Simulation summary

formula, symmetry, system, theory, remark, result
oxidative addition reaction RhCl(PF3) + CH4 → RhH(CH3)Cl(PF3) in the gas phase, -, -, PW6B95-D3(BJ)//ωB97X-D3(BJ), the same calculation in ωB97M-V missed its lab check on transition metals' reaction enthalpies, 298 K reaction enthalpy -46.6 kJ/mol
a-InGaZnO4 model prepared by cooling at 3 K/ps, -, "In atom (neighbours O at 2.09, 2.10, 2.19, 2.20 and 2.22 Å; nearest metal Zn at 3.25 Å; 3.51 Å from the defect) at an O vacancy (charge +1; the missing O was bonded to 3 Ga; nearest metals Ga at 1.8 Å, Ga at 2.0 Å, Ga at 2.4 Å, Ga at 2.8 Å and Zn at 3.4 Å)", r2SCAN, a learned potential made the glass; this form is never the stable one in HSE06, local s spin magnetization inside the PAW sphere -0.001 electrons; atomic p spin population (PAW sphere) -0.001 electrons; d contribution to the atomic spin moment inside the PAW sphere 0.000 electrons
Si(CH3)3(OC(CF3)(CHC(CF3)(O))) adsorbed on the Ru(0001) surface, -, -, RPBE//rev-vdW-DF2, the same calculation in rev-vdW-DF2 missed its lab check, "E_ad (negative = bound) 0.20 eV; formation energy relative to CH4(g), SiH4(g), H2O(g), HF(g) and H2(g) 12.30 eV"
amorphous oxide with a metal composition of In:Ga:Zn = 3:1:1, -, "O atom (bonded to 2 In and 1 Ga; 2.87 Å from the defect) at an O vacancy (charge 0; the missing O was bonded to 1 In and 2 Ga; nearest metals Ga at 1.6 Å, In at 1.7 Å, Ga at 2.4 Å, Zn at 2.6 Å and In at 3.4 Å)", r2SCAN, not checked against measurements; a learned potential made the glass; with the core hole its sign may differ, "O 1s XPS binding energy shift (initial-state approximation) referenced to the mean of all O sites in the defect-free film -0.26 eV; O 1s BE shift (initial state only, same atom, defective minus pristine) 0.16 eV"
"an As dangling bond (backed by one As, one Ga and one In) near the interface of Al2O3 on As-terminated In0.5Ga0.5As(001)", -, "1.4 Å into the In0.5Ga0.5As from interface 2, the lower As-terminated (001) face of In0.5Ga0.5As against Al2O3, total charge -1, reaction: As-H + H in a bond of the channel → bare As + H2", HISS + transition-state theory with a kT/h prefactor, one path at one site in one model; the bonds that change differ from those named; not checked against measurements, log₁₀ of the forward reaction rate (s⁻¹) including zero-point energy at 125 °C -5.7; log₁₀ of the forward reaction rate (s⁻¹) including zero-point energy at 400 °C 2.1; base-10 logarithm of the reverse rate constant (s⁻¹) including zero-point energy at 125 °C -3.8; base-10 logarithm of the reverse rate constant (s⁻¹) including zero-point energy at 400 °C 3.2
polar o-Hf0.5Zr0.5O2 with 3.12% of the cations replaced by Ca and 1.56% of the O sites left vacant as compensation, -, "uniform switching with polar-spacer interchange, (111) film, ε_biax = +2%, one quasirandom Zr16Hf15CaO63 cell", r2SCAN+rVV10, not checked against measurements; another path to the same state is lower, ferroelectric switching barrier 71.7 meV per formula unit
gas-phase reaction ZnH(NMe2) → Zn(NMe2) + H, -, -, CCSD(T)//PBE0-D3(BJ), -, bond dissociation enthalpy at 298 K 349.6 kJ/mol
methylated amorphous SiO2 with 2.8 Si-CH3/nm² and 1.4 OH/nm² (model of SiOCH), -, "reaction O-H* + MoOCl4 → O-MoCl4(OH)*, cell footprint 1.45 nm², gas pressure set to 10 Pa", transition-state theory on rev-vdW-DF2//r2SCAN+rVV10, "this method missed its lab check on sticking probabilities; one patch of a glass that a learned potential made; the product can fall back, so it assumes a further step that takes 1 s; the slab may have a lower form; with estimated vibrations", "log10 of net reaction events per site per second at 150 °C, disregarding competing reactions -14.5; log10 of net reaction events per site per second at 250 °C, disregarding competing reactions -14.4; log10 of net reaction events per site per second at 350 °C, disregarding competing reactions -14.3; log10 of net reaction events per site per second at 450 °C, disregarding competing reactions -14.3"
amorphous In-Ga-Zn oxide (In:Ga:Zn = 2:2:1), -, "O atom (bonded to 3 In and 1 Ga; 2.75 Å from the defect) at interstitial H (charge -1; as H on metal; nearest metals In at 1.9 Å, In at 2.0 Å, Ga at 2.6 Å, Ga at 3.1 Å and In at 3.1 Å)", r2SCAN, "such values missed their lab check; a learned potential made the glass; usually not the lowest form at this charge; the sign means little, as η is near 1", electric quadrupole coupling constant C_Q of the O-17 nucleus -2.66 MHz; asymmetry parameter η of the electric field gradient tensor 0.91
"polar orthorhombic (Pca2_1) ZrO2, Y on 6.25% of cation sites, Gd on 6.25% of cation sites, compensating O vacancies on 3.12% of O sites", -, "zero external stress, random alloy modelled by one Zr28Y2Gd2O62 SQS", LDA, not checked against measurements; a more distorted form of the stress-free polar phase is lower, Hill-averaged bulk modulus 213 GPa; Hill-averaged shear modulus 86 GPa
breakup of the free negative ion MoF2Cl4⁻ into MoF2Cl3 and Cl⁻ fragments, -, -, ωB97M-V//ωB97X-D3(BJ), not checked against measurements; far from the other functionals, energy of dissociation at 0 K 2.80 eV
the reaction CH3C(CH2)(CH3)N* → CH3C(CH2)CH3* + N* on Mo(321), -, -, optB88-vdW//rev-vdW-DF2, the same calculation in rev-vdW-DF2 missed its lab check, E_a from the adsorbed reactant 0.90 eV
bare Al(111) slab, -, "Si atom (bonded to 2 H and 2 Cl, and to Al of the surface) of intact adsorbed SiH2Cl2, adsorption density 0.91 nm⁻²", RPBE ΔSCF on r2SCAN+rVV10 geometries, "not checked against measurements; partly dissociated, with a bond stretched by over 18%; at best metastable, as a reacted form is lower", Si 2p3/2 core-level shift relative to Si bonded to 2 H and 2 Cl in gas-phase SiH2Cl2 after adding the work function of the adsorbate-free surface -4.39 eV
amorphous HfO2 surface bearing 6.7 OH groups per nm², -, "(cyclopentadienyl)tris(dimethylamido)hafnium adsorbed on a full inhibitor layer of methanethiol (bound by MeSH + OH* → CH3S* + H2O; 3.3 per nm²), less one molecule per cell,, supercell area of 1.19 nm²", transition-state theory on rev-vdW-DF2//r2SCAN+rVV10, not checked against measurements; one patch of a glass that a learned potential made; with estimated vibrations, "Arrhenius activation energy E_a,des for desorption of the intact molecule, T = 250 °C 0.93 eV; log10 of the molecular desorption rate constant in s⁻¹ at 150 °C 8.0; log10 of the molecular desorption rate constant in s⁻¹ at 250 °C 10.2; log10 of the molecular desorption rate constant in s⁻¹ at 350 °C 11.6"
isolated neutral Ne–Hg diatomic system, -, "lowest-energy state found, μ > 0 for Hg(δ+) polarity", scalar-relativistic r2SCAN, -, dipole moment at R = 0.6 Å -1.01 D; dipole moment at R = 0.7 Å -1.94 D; dipole moment at R = 0.8 Å -1.63 D; dipole moment at R = 0.9 Å -1.16 D; dipole moment at R = 1 Å -1.09 D; dipole moment at R = 1.1 Å -4.74 D
the aqueous oxidation of the Ge-Si bond of GeH2(SiH3)-SiH3 (a cluster model of SiGe) by H2O2 with HF, -, "3 further explicit waters, etchant at 1 mol/L, its parts already together, one-step oxidation", B3LYP-D4/C-PCM, this method missed its lab check; ωB97M-V's barriers for Ge and SiGe are far above those from measured etch rates, G(top) − G(bottom) at 25 °C for the two points that set the ωB97M-V barrier 117.3 kJ/mol
β-phase Si3N4(0001) with surface group densities of 6.0 nm⁻² (NH2) and 6.0 nm⁻² (NH), -, "reaction N-H* + ZrCp(NMe2)3 → N-Zr(C5H5)(NMe2)2* + HNMe2 (first ligand exchange), surface supercell of 1.50 nm²", r2SCAN+rVV10, -, "R(H-N) in the transition-state geometry, new bond 1.27 angstrom; R(Zr-N) in the transition-state geometry, new bond 2.55 angstrom; R(N-H) in the transition-state geometry, bond broken 1.34 angstrom; R(Zr-N) in the transition-state geometry, bond broken 2.29 angstrom; lower bound on the TS imaginary frequency 1167 cm⁻¹"
gas-phase ligand exchange Nb((CH3)3CN)(N(CH3)2)3 + AlH3 → NbH((CH3)3CN)(N(CH3)2)2 + AlH2(N(CH3)2), -, -, transition-state theory with Eckart tunneling on ωB97M-V//ωB97X-D3(BJ), "not checked against measurements; in ωB97M-V at 300 °C it's limited by collisions, so only an upper bound; overstated, as the saddle lies below the reactants; the pair may be trapped as a complex", log10 of the bimolecular rate constant in cm³/(molecule·s) at 100 °C (high-pressure limit) -9.4; log10 of the bimolecular rate constant in cm³/(molecule·s) at 200 °C (high-pressure limit) -9.3; log10 of the bimolecular rate constant in cm³/(molecule·s) at 300 °C (high-pressure limit) -9.3; log10 of the bimolecular rate constant in cm³/(molecule·s) at 400 °C (high-pressure limit) -9.2
"one Li atom on free-standing monolayer 1H-WSe2 with two Se vacancies, one in each face and as close as they can be", -, "where it lands, in a periodic sheet of 79 atoms", HSE06+rVV10 on r2SCAN+rVV10 geometries, -, "HOMO energy relative to the vacuum level on the atom's side -4.65 eV; absolute LUMO level on the vacuum scale, atom side -3.78 eV"
clean (100) surface of germanium with p(2×2) ordering of buckled dimers, -, "Si atom (in H2ISi; bonded to 2 H and I, and to Ge of the surface) of reacted SiH2I2 (split into H2ISi (on Ge) and I (on Ge)), adsorption density 0.78 nm⁻²", r2SCAN on r2SCAN+rVV10 geometries, other products may be lower, Bader atomic charge q(Si) in the electronic ground state 1.78 e
alpha-Al2O3, -, "iron-for-aluminum substitution, neutral charge state, spin moment 5 μ_B, defect density 1×10²⁰ cm⁻³, orientationally averaged", HSE06 (partly with r2SCAN force constants) + T-matrix and Boltzmann transport, the same calculation in r2SCAN missed its lab check; leaves out scattering by the defect's spin or reorientation, phonon thermal conductivity k_ph at room temperature for a Casimir length of 20 nm 11.8 W/(m·K); phonon thermal conductivity k_ph at room temperature for a Casimir length of 100 nm 19.1 W/(m·K); phonon thermal conductivity k_ph at room temperature for a Casimir length of 1000 nm 28.0 W/(m·K)
Lu-doped wurtzite AlN with Lu on 33.3% of cation sites, -, "(0001) film, +3% biaxial strain, one Al32Lu16N48 SQS", r2SCAN+rVV10, not checked against measurements, a 3.411 angstrom; cell parameter c 4.932 angstrom
monoclinic HfZrO4, Pc, "silicon-for-hafnium substitution paired with a carbon-for-oxygen substitution, ordered alloy, lowest-energy configuration for each charge state", HSE06, its two charges lie on unlike sites or axes; not checked against measurements, "(+/2−) level relative to the valence band maximum 3.52 eV; ∂(ε(+1/-2) − E_VBM)/∂P 10 meV/GPa; shift per unit pressure of the (+1/-2) trap depth measured from the conduction band edge, E_C − E_T 1 meV/GPa"
zincblende AlN with 8.33% of the cations replaced by Hf and 8.33% of the anions by C, -, "zero external stress, random alloy modelled by one Al44Hf4C4N44 SQS", r2SCAN+rVV10, -, "Q_Bader(Al), mean 2.48 e; Q_Bader(Hf), mean 2.15 e; Q_Bader(N), mean -2.45 e; Q_Bader(C), mean -2.55 e"
amorphous oxide with a metal composition of In:Ga:Zn = 10:1:1, -, "In atom (bonded to 5 O; 3.62 Å from the defect) at an O vacancy holding one H (charge -1; as H on metal; the missing O was bonded to 3 In; nearest metals Ga at 1.6 Å, In at 2.1 Å, In at 2.1 Å, In at 2.2 Å and In at 3.9 Å)", HSE06 on r2SCAN geometries, "such values missed their lab check, which had only other elements; a learned potential made the glass; it may ionize in a larger cell; metals trap two of the electrons, and in HSE06 such forms are almost never as stable as charge +1", C_Q(¹¹⁵In) 209 MHz
reaction 1/2 [RhCl(PF3)2]2(g) + 1/3 AlH3(N(CH3)3)(g) → Rh(s) + 1/3 AlCl3(g) + 1/3 N(CH3)3(g) + 2 PF3(g) + 1/2 H2(g), -, -, RPBE//rev-vdW-DF2, "this method missed its lab check, putting depositions too far uphill", ΔE_rxn (electronic) -0.12 eV; ΔG at 200 °C with each gas at 1 bar -2.00 eV; ΔG at 300 °C with each gas at 1 bar -2.35 eV; ΔG at 400 °C with each gas at 1 bar -2.70 eV
aqueous cleavage of the Si-N bond of Si(OH)3-NH2 (a cluster model of silicon nitride) by water (helped by acetic acid), -, "associative attack at 1 molar etchant, with 3 more water molecules included explicitly", ωB97M-V/SMD//B3LYP-D4, this method missed its lab check; ωB97M-V's Si-N barriers are far below those from measured etch rates, ΔG‡ at 25 °C (maximum rise in G from the reactants or any prior minimum) 17.6 kJ/mol; lg(k/s⁻¹) per bond from Eyring theory at 25 °C and c(etchant) = 1 mol/L 9.7; log_10 of the per-bond second-order Eyring rate constant (M⁻¹ s⁻¹) at 25 °C in the dilute limit 9.7
ionizing collision of an electron with a free WOS2 molecule producing WS2 + O⁺ + 2e, -, -, B2GP-PLYP-D3(BJ)//ωB97X-D3(BJ), not checked against measurements; a ground state's spin is unsure, thermodynamic threshold energy at 0 K 20.44 eV
hexagonal TaSi2, P6_222, "Na impurity, rich limits from the elemental reference phases or the onset of spontaneous vacancy formation, neglecting secondary compound phases", PBEsol on r2SCAN geometries, the same calculation in r2SCAN missed its lab check, "Ta-rich equilibrium activation enthalpy of diffusion via V_Si, with its most stable site as the zero of energy 2.35 eV; equilibrium E_a for Si-vacancy-assisted diffusion from the ground-state site, Si-rich 4.51 eV"
amorphous oxide with a metal composition of In:Ga:Zn = 2:3:1, -, "Zn atom (bonded to 5 O; 3.48 Å from the defect) at interstitial H (charge +1; as a hydroxyl; nearest metals Ga at 2.4 Å, Ga at 2.5 Å, Ga at 2.8 Å, Ga at 2.8 Å and In at 3.2 Å)", r2SCAN, such values missed their lab check; a learned potential made the glass, ⁶⁷Zn quadrupolar coupling constant C_Q 25.0 MHz; asymmetry parameter η of the electric field gradient tensor 0.60
zinc-blende InP, F-43m, "molybdenum-for-indium substitution, net charge: +1, number of unpaired electrons: 2", r2SCAN, -, onsite force constant Φ_ii of the molybdenum atom along any direction 15.2 eV/Å²
gas-phase dissociation Ge(OMe)2 → Ge(OMe) + OCH3, -, -, ωB97M-V//ωB97X-D3(BJ), not checked against measurements, BDE at 0 K 3.91 eV